{"compound": "the gas-phase ion-pair formation e⁻ + Co(CO)(NO)(NCMe) → Co(CO)(NCMe)⁺ + NO⁻ + e⁻", "system": "NCMe: acetonitrile", "method": "B2GP-PLYP-D3(BJ)//ωB97X-D3(BJ)", "remark": "not checked against measurements", "thermochemical threshold Eth(0 K) [eV]": 6.92}
{"compound": "gas-phase ion-pair production with cation rearrangement (e⁻ + PH(SiH₃) → P(SiH₃)⁺ + H⁻ + e⁻)", "method": "r2SCAN-D4//ωB97X-D3(BJ)", "remark": "not checked against measurements", "thermochemical threshold Eth(0 K) [eV]": 10.63}
{"compound": "gas-phase DI channel e⁻ + SiHF → 2e⁻ + SiH⁺ + F", "method": "CCSD(T)//ωB97X-D3(BJ)", "remark": "not checked against measurements", "thermochemical threshold Eth(0 K) [eV]": 14.08}
{"compound": "the gas-phase dissociative ionization e⁻ + EtCOMe → CH3CO + C2H5⁺ + 2 e⁻", "system": "parent molecule: 2-butanone", "method": "ωB97M-V//ωB97X-D3(BJ)", "thermochemical threshold Eth(0 K) [eV]": 11.52}
{"compound": "dissociative electron capture by gaseous YFCl₂ to give YCl₂ + F⁻", "method": "CCSD(T)//ωB97X-D3(BJ)", "remark": "not checked against measurements", "thermochemical threshold Eth(0 K) [eV]": 3.49}
{"compound": "gas-phase ion-pair formation e⁻ + Mo(NtBu)H2 → Mo(NtBu)H⁺ + H⁻ + e⁻", "method": "PBE0-D3(BJ)//ωB97X-D3(BJ)", "remark": "not checked against measurements", "thermochemical threshold Eth(0 K) [eV]": 8.57}
{"compound": "the gas-phase dissociative ionization e⁻ + IrOBr3 → IrBr3⁺ + O + 2 e⁻", "method": "B2GP-PLYP-D3(BJ)//ωB97X-D3(BJ)", "remark": "not checked against measurements; a ground state's spin is unsure", "thermochemical threshold Eth(0 K) [eV]": 13.34}
{"compound": "gas-phase dissociative ionization e⁻ + TiMeF2 → TiF2 + CH3⁺ + 2 e⁻", "method": "r2SCAN-D4//ωB97X-D3(BJ)", "remark": "not checked against measurements", "thermochemical threshold Eth(0 K) [eV]": 12.84}
{"compound": "Cl⁻ + AsO⁺ ion-pair channel of gas-phase AsOCl under electron impact", "method": "B2GP-PLYP-D3(BJ)//ωB97X-D3(BJ)", "remark": "not checked against measurements", "thermochemical threshold Eth(0 K) [eV]": 8.12}
{"compound": "gas-phase DI channel e⁻ + TaO₂F → 2e⁻ + TaO₂⁺ + F", "method": "ωB97M-V//ωB97X-D3(BJ)", "remark": "not checked against measurements", "thermochemical threshold Eth(0 K) [eV]": 14.65}
{"compound": "gas-phase dissociative ionization e⁻ + Mg(NH2)(OtBu) → Mg(OtBu)⁺ (rearranged) + NH2 + 2 e⁻", "method": "ωB97M-V//ωB97X-D3(BJ)", "remark": "not checked against measurements", "thermochemical threshold Eth(0 K) [eV]": 10.61}
{"compound": "the gas-phase dissociative ionization e⁻ + TaCl5(PMe3) → TaCl5 + PMe3⁺ + 2 e⁻", "method": "r2SCAN-D4//ωB97X-D3(BJ)", "remark": "not checked against measurements", "thermochemical threshold Eth(0 K) [eV]": 8.88}
{"compound": "gas-phase DI channel e⁻ + TeO(OH)₂ → 2e⁻ + Te(OH)₂⁺ + O", "method": "PBE0-D3(BJ)//ωB97X-D3(BJ)", "remark": "not checked against measurements", "thermochemical threshold Eth(0 K) [eV]": 12.34}
{"compound": "the gas-phase dissociative ionization e⁻ + Ir(CO)2(NO) → Ir(CO)2 + NO⁺ + 2 e⁻", "method": "ωB97M-V//ωB97X-D3(BJ)", "remark": "not checked against measurements", "thermochemical threshold Eth(0 K) [eV]": 11.04}
{"compound": "dissociative electron capture by gaseous NF₂Br to give NF₂ + Br⁻", "method": "ωB97M-V//ωB97X-D3(BJ)", "remark": "not checked against measurements", "thermochemical threshold Eth(0 K) [eV]": -2.30}
{"compound": "gas-phase dissociative ionization e⁻ + GaMe2I → GaMe2 + I⁺ + 2 e⁻", "method": "r2SCAN-D4//ωB97X-D3(BJ)", "remark": "not checked against measurements", "thermochemical threshold Eth(0 K) [eV]": 13.80}
{"compound": "gas-phase dissociative electron attachment e⁻ + Zr(NH2)3(NMe2) → Zr(NH2)2(NMe2)⁻ + NH2", "method": "r2SCAN-D4//ωB97X-D3(BJ)", "remark": "not checked against measurements", "thermochemical threshold Eth(0 K) [eV]": 3.98}
{"compound": "the gas-phase dissociative electron attachment e⁻ + ScCl3(SMe2) → ScCl3⁻ + Me2S", "method": "ωB97M-V//ωB97X-D3(BJ)", "remark": "not checked against measurements", "thermochemical threshold Eth(0 K) [eV]": -0.60}
{"compound": "gas-phase dissociative ionization e⁻ + GaBr3(PMe3) → GaBr2(PMe3)⁺ + Br + 2 e⁻", "method": "r2SCAN-D4//ωB97X-D3(BJ)", "remark": "not checked against measurements", "thermochemical threshold Eth(0 K) [eV]": 9.79}
{"compound": "gas-phase DI channel e⁻ + MnOF → 2e⁻ + MnF⁺ + O", "method": "B2GP-PLYP-D3(BJ)//ωB97X-D3(BJ)", "remark": "not checked against measurements", "thermochemical threshold Eth(0 K) [eV]": 11.78}
{"compound": "gas-phase DI channel e⁻ + GaCl(NH₃) → 2e⁻ + Ga(NH₃)⁺ + Cl", "method": "B2GP-PLYP-D3(BJ)//ωB97X-D3(BJ)", "remark": "not checked against measurements", "thermochemical threshold Eth(0 K) [eV]": 9.71}
{"compound": "Cl⁻ + BCl₂(NH₃)⁺ ion-pair channel of gas-phase BCl₃(NH₃) under electron impact", "method": "r2SCAN-D4//ωB97X-D3(BJ)", "remark": "not checked against measurements", "thermochemical threshold Eth(0 K) [eV]": 6.95}
{"compound": "Cl⁻ + Ag(NH₃)⁺ ion-pair channel of gas-phase AgCl(NH₃) under electron impact", "method": "r2SCAN-D4//ωB97X-D3(BJ)", "remark": "not checked against measurements", "thermochemical threshold Eth(0 K) [eV]": 6.69}
{"compound": "gas-phase dissociative ionization e⁻ + ZrF3(NMe2) → ZrF2(NMe2)⁺ + F + 2 e⁻", "method": "PBE0-D3(BJ)//ωB97X-D3(BJ)", "remark": "not checked against measurements", "thermochemical threshold Eth(0 K) [eV]": 13.17}
{"compound": "gas-phase ion-pair process e⁻ + Y(SH)₂ → Y(SH)⁺ + SH⁻ + e⁻", "method": "PBE0-D3(BJ)//ωB97X-D3(BJ)", "remark": "not checked against measurements", "thermochemical threshold Eth(0 K) [eV]": 7.75}
{"compound": "F⁻ + MoF₃⁺ ion-pair channel of gas-phase MoF₄ under electron impact", "method": "B2GP-PLYP-D3(BJ)//ωB97X-D3(BJ)", "remark": "not checked against measurements", "thermochemical threshold Eth(0 K) [eV]": 10.65}
{"compound": "O atom elimination from IrO₂(OH) upon gas-phase electron capture to leave the IrO(OH)⁻ anion", "method": "r2SCAN-D4//ωB97X-D3(BJ)", "remark": "not checked against measurements", "thermochemical threshold Eth(0 K) [eV]": 3.10}
{"compound": "gas-phase DI channel e⁻ + SiFClBrI → 2e⁻ + SiFClBr⁺ + I", "method": "ωB97M-V//ωB97X-D3(BJ)", "remark": "not checked against measurements", "thermochemical threshold Eth(0 K) [eV]": 11.07}
{"compound": "gas-phase dissociative ionization e⁻ + SiH2(NEt2)2 → SiH(NEt2)2 + H⁺ + 2 e⁻", "method": "r2SCAN-D4//ωB97X-D3(BJ)", "remark": "not checked against measurements", "thermochemical threshold Eth(0 K) [eV]": 17.31}
{"compound": "dissociative electron capture by gaseous InFBr₂ to give InFBr + Br⁻", "method": "CCSD(T)//ωB97X-D3(BJ)", "remark": "not checked against measurements", "thermochemical threshold Eth(0 K) [eV]": -0.11}
{"compound": "gas-phase DI channel e⁻ + GaH(AsH₃) → 2e⁻ + Ga(AsH₃)⁺ + H", "method": "CCSD(T)//ωB97X-D3(BJ)", "remark": "not checked against measurements", "thermochemical threshold Eth(0 K) [eV]": 8.23}
{"compound": "the gas-phase ion-pair formation e⁻ + C2F3Cl → C2F3⁺ + Cl⁻ + e⁻", "system": "parent molecule: chlorotrifluoroethylene", "method": "PBE0-D3(BJ)//ωB97X-D3(BJ)", "remark": "not checked against measurements; a ground state's spin is unsure", "thermochemical threshold Eth(0 K) [eV]": 10.45}